DFT results

Task: estimate the r²SCAN+SOC result for Be₂S₃Se₂TeZn₄ (Cm) (remark: doubtful: it includes the strain energy of another functional's geometry).
Answer: alloy formation enthalpy from the P3m1 parent compounds BeZn₂SeTe₂ and BeZn₂SeS₂ 5.322 meV per atom